DFT results

[HSE06 hybrid DFT] GaAl₄Sb₂As₃ (#119): elastic constant C33 = 100.9 GPa, elastic constant C44 = 49.70 GPa, Poisson's ratio (Hill average) = 0.249, Vickers hardness (empirical estimate) = 5.990 GPa, longitudinal speed of sound in a polycrystal = 5.287 km/s, transverse speed of sound in a polycrystal = 3.055 km/s